{"compound": "monoclinic C13H11F6N4P", "space_group": "P2_1/m", "method": "r2SCAN+rVV10", "2p orbital population per C atom (occupied states)": 2.7, "centre of gravity of the occupied C 2p states with respect to the top of the valence band [eV]": -4.66, "1s orbital population per H atom (occupied states)": 0.7, "centre of gravity of the occupied H 1s states with respect to the top of the valence band [eV]": -5.89, "3p orbital population per P atom (occupied states)": 0.8, "centre of gravity of the occupied P 3p states with respect to the top of the valence band [eV]": -7.69}
{"compound": "triclinic Au3 Sb2 Te2", "space_group": "P-1", "method": "r2SCAN+rVV10", "5d orbital population per Au atom (occupied states)": 9.6, "occupied Au 5d band centre relative to E_F [eV]": -4.71, "5s orbital population per Sb atom (occupied states)": 1.8, "occupied Sb 5s band centre relative to E_F [eV]": -9.28, "5p orbital population per Sb atom (occupied states)": 3.3, "occupied Sb 5p band centre relative to E_F [eV]": -3.34}
{"compound": "rhombohedral Au1 Bi8 Pt3", "space_group": "R-3", "method": "r2SCAN+rVV10", "reflectance at a wavelength of 450 nm [%]": 65, "reflectance at a wavelength of 550 nm [%]": 66, "reflectance at a wavelength of 633 nm [%]": 63, "reflectance at a wavelength of 650 nm [%]": 63}
{"compound": "tetragonal Ac1 F4 Na1", "space_group": "P4/mmm", "method": "DFT-r2SCAN", "m_e* [m0]": 0.53}